- CdInGaO<sub>4</sub> (Cm, No. 8), neutral Vac<sub>Cd</sub>, 28-atom cell, chemical potentials of the pure elements: DFT (PBEsol) defect formation energy 4.74 eV
- Pt<sub>2</sub>Ni<sub>3</sub>Cu<sub>5</sub> (P-6m2, No. 187), Au<sub>Ni</sub> (site 2 of 2), 16.7% Au-doped: vdW-DF2 N(E) within ~0.4 eV of E<sub>F</sub> 0.830 states/eV per atom, largest single-site spin moment (m<sub>max</sub>) 0.159 μ_B
- Hf<sub>2</sub>ZrCoNi<sub>2</sub>Al<sub>3</sub> (Amm2, No. 38): DFT (r2SCAN) mean bond length at the Hf site for 11-fold coordination 2.845 Å
- PdCu<sub>4</sub>In (F-43m, No. 216), Mg<sub>In</sub>, substituted fraction x = 1/4: r2SCAN+SOC N(E) within ~0.4 eV of E<sub>F</sub> 0.346 states/eV per atom
- Sr<sub>4</sub>RuMnO<sub>8</sub> (Cmmm, No. 65), S<sub>O</sub> (next to 1 Mn), substituted fraction x = 1/16: PBEsol+DMFT (remark: not the ground state) largest persistent d-electron local moment in the paramagnet 2.983 μ_B, instantaneous d-shell moment (maximum over sites) 3.188 μ_B
- Zn<sub>2</sub>GaPN<sub>4</sub> (Pmn2<sub>1</sub>, No. 31): DFT (LDA) effective mass of electrons 0.32 m0
- (101) TaRu<sub>5</sub>Si<sub>4</sub> surface (P4/mmm, No. 123), slab thickness = 8.6 Å: DFT (r2SCAN) workfunction 4.63 eV
- VHfTaO<sub>6</sub> (P4<sub>2</sub>nm, No. 102): DFT (PBEsol) bulk modulus B 225 GPa